Computed values

crystal; case; theory; remark; result
the reaction RuO3* → RuO2* + O* on Ru(0001) precovered with 3.9 C per nm²; 1.02 nm² cell; harmonic transition-state theory on RPBE//rev-vdW-DF2; "the layer rearranges into a higher form than its reference, and a lower one may exist; an adsorbed state may be short-lived; the search may have missed a lower arrangement of the layer"; "log10 of the forward rate constant in s⁻¹ (200 °C) 13.0; log10 of the forward rate constant in s⁻¹ (300 °C) 13.1; log10 of the forward rate constant in s⁻¹ (400 °C) 13.1"
CCCHCCC(a) → CHCCC(a) + C2(a) on the molybdenum (321) surface; -; harmonic transition-state theory on RPBE//rev-vdW-DF2; -; "log10 of the forward rate constant in s⁻¹ (200 °C) 5.1; log10 of the forward rate constant in s⁻¹ (300 °C) 6.5; log10 of the forward rate constant in s⁻¹ (400 °C) 7.5; log10 of the backward rate constant in s⁻¹ (300 °C, per site at unit coverages) 1.2"
the reaction cyclo[C(CH2CH3)(O)CHCHCHCH]* → (EtCp)* + O* on Co(0001); -; harmonic transition-state theory on optB88-vdW//rev-vdW-DF2; the same calculation in rev-vdW-DF2 missed its lab check on barriers; "log10 of the forward rate constant in s⁻¹ (200 °C) 10.3; log10 of the forward rate constant in s⁻¹ (300 °C) 10.8; log10 of the forward rate constant in s⁻¹ (400 °C) 11.2; log10 of the backward rate constant in s⁻¹ (300 °C, per site at unit coverages) 0.4"
RhH(PF3)2(ads) → Rh(PF3)2(ads) + H(ads) on the Rh(111) surface; -; harmonic transition-state theory on r2SCAN+rVV10//rev-vdW-DF2; "the same calculation in rev-vdW-DF2 missed its lab check on barriers; a bond is so stretched that an adsorbate may be little more than its pieces; a ligand is bound by another atom than usual; the slab's lower magnetic state isn't used"; "log10 of the forward rate constant in s⁻¹ (200 °C) 10.6; log10 of the forward rate constant in s⁻¹ (300 °C) 11.1; log10 of the forward rate constant in s⁻¹ (400 °C) 11.4"
reaction Ir(acac)(CO)2* → Ir(acac)(CO)* + CO* on Ir(111) precovered with 1.2 acac per nm²; 1.61 nm² cell, acac: acetylacetonate; harmonic transition-state theory on optB88-vdW//rev-vdW-DF2; "the same calculation in rev-vdW-DF2 missed its lab check on clean surfaces' barriers; may be too fast, as any rise to the separated fragments isn't counted"; "log10 of the forward rate constant in s⁻¹ (200 °C) 8.9; log10 of the forward rate constant in s⁻¹ (300 °C) 9.7; log10 of the forward rate constant in s⁻¹ (400 °C) 10.3; log10 of the reaction probability per collision from the gas (300 °C, if the layer doesn't block it) 0.0"
surface reaction SiI(ads) → I(ads) + Si(ads) on Si-terminated C54-phase TiSi2(111); -; harmonic transition-state theory on r2SCAN+rVV10//rev-vdW-DF2; "the same calculation in rev-vdW-DF2 missed its lab check on barriers; the saddle is mainly another motion than the bond's breaking"; "log10 of the forward rate constant in s⁻¹ (200 °C) 8.5; log10 of the forward rate constant in s⁻¹ (300 °C) 9.1; log10 of the forward rate constant in s⁻¹ (400 °C) 9.6"
the reaction SiI3OC(CH3)(CHC(CH3)(O))* → acac* + SiI3* on Ni/Si-terminated NiSi(111); acac: acetylacetonate; harmonic transition-state theory on optB88-vdW//rev-vdW-DF2; "the same calculation in rev-vdW-DF2 missed its lab check on barriers; a lower, chelated state may have been missed; only an estimate, as no saddle converged"; "log10 of the forward rate constant in s⁻¹ (200 °C) 7.5; log10 of the forward rate constant in s⁻¹ (300 °C) 8.4; log10 of the forward rate constant in s⁻¹ (400 °C) 9.1"
elementary step SiCl2SiCl3* → SiCl3* + SiCl2* over the Si termination of hexagonal MoSi2(10-11); -; harmonic transition-state theory on RPBE//rev-vdW-DF2; -; "log10 of the forward rate constant in s⁻¹ (200 °C) 7.0; log10 of the forward rate constant in s⁻¹ (300 °C) 8.0; log10 of the forward rate constant in s⁻¹ (400 °C) 8.6; log10 of the backward rate constant in s⁻¹ (300 °C, per site at unit coverages) 1.3"